r2SCAN predicts that substitutional silicon on the antimony site in Pd2 Sb1 Zr1 [P63/mmc, no. 194] (1 in every 8 substituted) has an electronic density of states near the Fermi level (within about 0.4 eV) of 0.497 states/eV per atom.
vdW-DF3-opt1 predicts that A15 Nb3Ge [Pm-3n, no. 223] has an electronic density of states near the Fermi level (within about 0.4 eV) of 1.110 states/eV per atom.
LDA predicts that C substituting for P in CrPd5P [P4/mmm] (1 in 4) has an electronic density of states near the Fermi level (within about 0.4 eV) of 0.701 states/eV per atom, a near-EF spin polarization of 71.91 %, a total spin magnetic moment of the cell of 12.48 Bohr magnetons and a max. atomic spin moment ms of 2.939 Bohr magnetons.
HISS predicts that LaSnO [P4/nmm] has an electronic density of states near the Fermi level (within about 0.4 eV) of 0.177 states/eV per atom.
rVV10 gives CaGe2P2 [R-3m] an electronic density of states near the Fermi level (within about 0.4 eV) of 0.105 states/eV per atom.
r2SCAN gives Bi4 Cu1 Ni2 [P21/m, no. 11] (remark: doubtful: the cells may differ in a second way, such as a distortion that only some of them made, so their differences needn't come from the stated change) an electronic density of states near the Fermi level (within about 0.4 eV) of 0.355 states/eV per atom.
HSE06 predicts that Ag1 Au7 Sb2 Sn2 [C2/m, no. 12] has an electronic density of states near the Fermi level (within about 0.4 eV) of 0.312 states/eV per atom.
rVV10 predicts that a neutral S vacancy (site 1 of 4) in Zr2NbMoS8 [Imm2] (24-atom cell) has an electronic density of states near the Fermi level (within about 0.4 eV) of 0.476 states/eV per atom.
SCAN predicts that Sc6IrTeSe [P-62c] has an electronic density of states near the Fermi level (within about 0.4 eV) of 0.969 states/eV per atom.
r2SCAN gives Ga2 Mg1 Pt2 [Pmmn, no. 59] an electronic density of states near the Fermi level (within about 0.4 eV) of 0.324 states/eV per atom.
PBEsol gives a neutral carbon interstitial defect in Ag1 Au7 Ga2 Sb2 [I4/mmm, no. 139] (supercell of 24 atoms) an electronic density of states near the Fermi level (within about 0.4 eV) of 0.370 states/eV per atom.
OFR2 predicts that C15 TaCo2 has an electronic density of states near the Fermi level (within about 0.4 eV) of 1.442 states/eV per atom, a near-EF spin polarization of -16.97 % and a max. atomic spin moment ms of 0.406 Bohr magnetons.